Computed values

Hf2SnS4Se2 (Cm, no. 8); N12; me* 0.51 mₑ